Ca2AlGaN2 [I-4m2] was studied in PBEsol, where its volume per atom equals 15.6 Å3/atom.
Ta$_{2}$SrBa$_{2}$O$_{8}$ [R$\bar{3}$m, no. 166] was studied in PET-OMat-S+D3(BJ) (machine-learned potential), where its elastic stiffness constant C$_{11}$ equals 86.17 GPa, its elastic stiffness constant C$_{12}$ equals 51.40 GPa, its elastic stiffness constant C$_{13}$ equals 61.83 GPa, its elastic stiffness constant C$_{33}$ equals 184.7 GPa and its elastic stiffness constant C$_{44}$ equals -12.52 GPa.